Computed values

the gas-phase ligand exchange BCl3 + SiH(CH3)3 → BHCl2 + SiCl(CH3)3 / ωB97X-D3(BJ) / ΔS‡ (298 K, 1 bar, singlet path, vs. separated reactants): -156.1 J/(mol K) / ΔE_ZPE (singlet TS minus separated reactants): 7.3 kJ mol⁻¹
the reaction Ru(Me-amd)* + O* → Ru(CH3NC(CH3)NCH2)* + OH* on Ru(10-11), Me-amd: N,N'-dimethylacetamidinate / r2SCAN+rVV10//rev-vdW-DF2 (remark: the same calculation in rev-vdW-DF2 missed its lab check) / ETS − EIS, with the reactants adsorbed separately as the initial state: 1.56 eV
H interstitial in amorphous Ga-Zn-O (Ga:Zn = 2:1), S4 (168-atom structural model) / HSE06 (relaxed in HSE06) + transition-state theory with r2SCAN prefactors (remark: a learned potential made the glass; the activation energy is too high, to judge by measurements) / log10 of the effective defect diffusivity in cm²/s at 100 °C, Fermi level at the conduction band minimum, including trapping at charge -1: -19.6 / log10 of the effective defect diffusivity in cm²/s at 200 °C, Fermi level at the conduction band minimum, including trapping at charge -1: -15.5 / log10 of the effective defect diffusivity in cm²/s at 300 °C, Fermi level at the conduction band minimum, including trapping at charge -1: -12.9 / log10 of the effective defect diffusivity in cm²/s at 400 °C, Fermi level at the conduction band minimum, including trapping at charge -1: -11.1
gaseous RhCl(CO)3, name: tricarbonylchlororhodium / ωB97M-V//ωB97X-D3(BJ) / C-centred 2p character of the orbital holding the additional electron in the structurally relaxed anion: 30 % / Rh-centred 4d character of the orbital holding the additional electron in the structurally relaxed anion: 29 % / O-centred 2p character of the orbital holding the additional electron in the structurally relaxed anion: 13 % / C-centred 2s character of the orbital holding the additional electron in the structurally relaxed anion: 12 % / Cl-centred 3p character of the orbital holding the additional electron in the structurally relaxed anion: 9 % / share of the attached electron's orbital in the relaxed anion not accounted for by the isolated atoms' occupied shells: 7 %
Si(100)-(2×1) with H-Si-Si-H surface dimers (one H per dimer atom), reaction SiMe3(NMe2) → SiMe3* + NMe2* (opening one of the surface's Si-Si bonds; SiMe3(NMe2) = (dimethylamino)trimethylsilane), 1.18 nm² supercell / r2SCAN+rVV10 / length of the new Si-Si bond in the product: 2.37 Å / d(N–Si) of the new bond in the product: 1.73 Å
amorphous oxide of In and Zn in the atomic ratio 1:3, O atom (neighbours Zn at 2.02 Å (which has 4 O), Zn at 2.03 Å (4 O), Zn at 2.10 Å (4 O), Zn at 2.14 Å (4 O), Zn at 2.29 Å (5 O); H at 2.13 Å; 2.13 Å from the defect) at interstitial H (charge 0; as H on metal; nearest metals Zn at 1.7 Å, Zn at 2.0 Å, Zn at 2.0 Å, Zn at 2.7 Å and Zn at 3.1 Å) / HSE06 on r2SCAN geometries (remark: a learned potential made the glass; the structure isn't a minimum in HSE06; this form is never the stable one in HSE06) / one-third of the trace of the ¹⁷O hyperfine tensor: -43.0 MHz / ¹⁷O hyperfine coupling Axx (smallest-magnitude principal value): -11.0 MHz / intermediate-magnitude principal value of the ¹⁷O hyperfine tensor: -12.0 MHz / largest-magnitude principal component of the oxygen-17 hyperfine interaction: -106 MHz
wurtzite AlN(0001) thin-film capacitor with its top and bottom Pd(110) electrodes shorted together, idealized single-domain stack with sharp interfaces, film of 8 cation planes, its in-plane lattice imposed on cubic close-packed Pd / HSE06 band edges on the r2SCAN+rVV10 line-up (remark: this method missed its lab check) / n-type Schottky barrier with polarisation pointing away from the interface: 3.90 eV / electron barrier Φe at the interface with positive bound polarization charge: 3.04 eV / hole Schottky barrier height with polarization pointing away from the interface: 1.74 eV / hole barrier height for polarization directed toward the interface: 2.60 eV
atomic F adsorbed on α-quartz SiO2(0001) with 9.7 geminal silanols per nm², coverage 0.70 per nm² / rev-vdW-DF2//r2SCAN+rVV10 (remark: the same calculation in r2SCAN+rVV10 missed its lab check; a bond of the surface opens) / electronic adsorption energy ΔE_ads, exothermic negative: -1.16 eV / adsorption energy relative to ½ F₂: 0.01 eV
the product complex of the gas-phase protolysis Ru(C2H5)Cp(CO)2 + HCl → Ru(C2H5)Cl(CO)2 + CpH, singlet / ωB97X-D3(BJ) / entropy change from the isolated reactants at 298 K and 1 bar: -147.0 J/(mol K) / sum of Hirshfeld charges on the atoms of the first reactant: 0.29 e
gas-phase reaction RuCp(allyl)(CO) + H2 → Ru(allyl)H(CO) + CpH / r2SCAN-D4//PBE0-D3(BJ) (remark: not checked against measurements; the saddle lies below the separated products; oxidative addition wasn't searched) / enthalpy of activation at 298 K (one step, relative to separated reactants): 175.6 kJ mol⁻¹
HfO₄Zr (space group #7), interstitial hydrogen complexed with magnesium on the hafnium site (Hᵢ–Mg_Hf), polar orthorhombic phase, Hf and Zr in alternate (001) planes, charge -1, atom: Mg with 7 O at 2.06 to 2.43 Å, part of the defect / r2SCAN ΔSCF (remark: such values missed their lab check, which had only other elements; the frozen core may make Mg's shifts 10 to 20% too large) / Mg 2p core-level shift with respect to Mg_Hf in the -2 charge state: 0.20 eV / initial-state Mg 2p binding-energy shift with respect to the Mg_Hf defect with charge -2: 0.21 eV / final-state relaxation contribution to the Mg 2p BE shift (reference: Mg on the Hf sublattice at charge -2): -0.01 eV
aminated monoclinic HfO₂(001) surface with 3.8 NH₂ and 3.8 OH groups per nm² (all in bridging sites), reaction SiMe3(NMe2) → SiMe3* + NMe2* (SiMe3(NMe2) = (dimethylamino)trimethylsilane), 1.06 nm² supercell / ωB97M-V//r2SCAN+rVV10 (remark: r2SCAN+rVV10 missed its lab check on barriers; the slab has a lower form) / barrier height measured from the adsorbed state: 0.89 eV / apparent barrier (transition state vs. separated reactants): 0.12 eV